Computed values

Formula & Symmetry & Theory & Result & experiment \\
\hline
orthorhombic C$_{2}$H$_{2}$O$_{4}$ (ethanedioic acid) & Pbca, orthorhombic & r2SCAN+rVV10 shifted to the HSE06 gap & static refractive index n(0) 1.62; electronic contribution to the dielectric constant 2.63; real part of the complex refractive index at 589 nm 1.64; birefringence Δn at long wavelengths 0.158; birefringence (λ = 589 nm) 0.163; Abbe no. 49 & - \\
monoclinic C$_{5}$H$_{5}$Cl$_{2}$Ru & C2/c, monoclinic & r2SCAN meta-GGA & band gap E$_{g}$ neglecting spin-orbit coupling (r2SCAN) 1.15 eV & - \\
TiRhPtSn & I-4m2 & r2SCAN meta-GGA & avg. spin mag. moment per Ti (own + induced) 0.57 μ_B; avg. spin mag. moment per Rh (own + induced) 0.32 μ_B & - \\
orthorhombic Zr$_{3}$RhPt$_{2}$Zn$_{2}$Al & Amm2, orthorhombic & r2SCAN meta-GGA & electron occupation of the 3d subshell per zinc atom 9.9; occupied Zn 3d band center relative to the Fermi level -7.24 eV; electron occupation of the 3p subshell per aluminum atom 2.4; occupied Al 3p band center relative to the Fermi level -3.14 eV & - \\
Sc7Pd2TeSe & Imm2 & r2SCAN meta-GGA & width of the hyperbolic frequency range 0.00 eV; mean imaginary part of the interband dielectric function from 800 to 2500 nm 29 & - \\
hexagonal PbNb$_{3}$S$_{6}$ & P6$_{3}$/mcm, hexagonal & r2SCAN meta-GGA & average Bader charge of Pb 1.17 e; average Bader charge of Nb 1.61 e; average Bader charge of S -1.00 e & - \\
tetragonal ScRuSn & I4/mmm, tetragonal & r2SCAN meta-GGA & ε″ (interband, 3 eV) 14; ε″ (interband, 5 eV) 9.1 & - \\
monoclinic Hf$_{4}$MnCuP$_{2}$ & Pm, monoclinic & r2SCAN meta-GGA & DOS(E$_{F}$) (with SOC) 0.40 per eV per atom; cohesive energy with SOC 5.55 eV/atom & - \\
tetragonal LaIr$_{2}$Si$_{2}$ & I4/mmm, tetragonal & r2SCAN meta-GGA & volume-normalized absorption cross section of a small nanosphere in water (400–700 nm) 14 μm²/μm³; volume-normalized absorption cross section of a small nanosphere in water (700–1350 nm) 6.9 μm²/μm³ & - \\
RbFeF4 & Pmmn & r2SCAN+U & energy separation to the next valence band of the same spin 0.00 eV & - \\
CeBiNSe2 & P4/nmm & r2SCAN+rVV10 & average volume per atom 23.9 A^3/atom & - \\
orthorhombic La$_{2}$CuAg$_{2}$ & Amm2, orthorhombic & r2SCAN meta-GGA & theoretical VBM–CBM gap 0.00 eV & - \\
triclinic C$_{16}$H$_{22}$N$_{10}$O$_{10}$ & P$\bar{1}$, triclinic & r2SCAN+rVV10 & electron DOS effective mass 14 m₀; effective density of states at the conduction band edge at 300 K 1.4e+21 cm⁻³; gap to the next-higher conduction band 0.10 eV; effective mass of holes 44 m₀; valence band DOS mass 19 m₀; effective density of states in the valence band at 300 K 2.1e+21 cm⁻³ & - \\
tetragonal Ag$_{2}$Au$_{8}$Ge & P4/mmm, tetragonal & r2SCAN meta-GGA & average volume per atom 18.0 A^3/atom & - \\
rhombohedral Li$_{3}$CaCrN$_{3}$ & R$\bar{3}$, rhombohedral & r2SCAN meta-GGA & average volume per atom 10.8 A^3/atom & - \\
trigonal CsNaHgF$_{6}$ & P312, trigonal & r2SCAN meta-GGA & E$_{hull}$ 24 meV per atom; cohesive energy per atom 2.79 eV/atom; D$_{calc}$ 4.11 g/cm³; formation energy with SOC -1.967 eV/atom & - \\
kingite (Al$_{3}$(PO$_{4}$)$_{2}$F$_{3}$·7H$_{2}$O) & - & r2SCAN+rVV10 & m$_{e}$* at 18° from [110] 0.54 m₀; m$_{e}$* at 16° from [1$\bar{1}$0] 0.55 m₀; effective mass m$_{n}$* for electrons 10° away from the c axis 0.57 m₀ & - \\
orthorhombic CsCdAuTe$_{2}$ & Cmme, orthorhombic & r2SCAN+rVV10 & average Bader charge of Cs 0.80 e; average Bader charge of Cd 0.59 e; average Bader charge of Au -0.27 e; average Bader charge of Te -0.56 e & - \\
orthorhombic La$_{2}$RhIr & Amm2, orthorhombic & r2SCAN meta-GGA & electron occupation of the 5d subshell per lanthanum atom 2.1; occupied La 5d band center relative to the Fermi level -2.17 eV; electron occupation of the 4f subshell per lanthanum atom 0.2; occupied La 4f band center relative to the Fermi level -1.57 eV; electron occupation of the 4d subshell per rhodium atom 8.4; occupied Rh 4d band center relative to the Fermi level -1.95 eV & - \\
monoclinic Au$_{8}$In$_{2}$Al & C2/m, monoclinic & r2SCAN meta-GGA & R at λ = 450 nm 66 %; R at λ = 550 nm 75 %; R at λ = 633 nm 81 %; R at λ = 650 nm 81 % & - \\
Sr2IrPtZn6 & Fm-3m & r2SCAN meta-GGA & DOS(E$_{F}$) 0.19 per eV per atom & - \\
CaCu5-type YbNi$_{5}$ & - & r2SCAN meta-GGA & average volume of ytterbium atoms by Bader partitioning 14.3 Å³; average volume of nickel atoms by Bader partitioning 12.9 Å³ & - \\
monoclinic Zn (zinc) & C2/m, monoclinic & r2SCAN meta-GGA & G 39.9 GPa; E 102 GPa; transverse contraction ratio 0.28; D$_{calc}$ 7.52 g/cm³; bulk modulus (K) 69.7 GPa; elastic anisotropy index Aᵁ 2.2 & Zn (A3, P63/mmc): Poisson's ratio 0.249; Zn (P63/mmc): Young's modulus 108 GPa (298 K); Zn (hexagonal, P63/mmc): shear modulus 41.9 GPa, bulk modulus 70 GPa; Zn (phase not stated): density 7.1 g/cm³ (solid phase) \\
orthorhombic TiCu$_{2}$Zn$_{4}$ & Cmmm, orthorhombic & r2SCAN meta-GGA & formation energy -0.09 eV/atom & - \\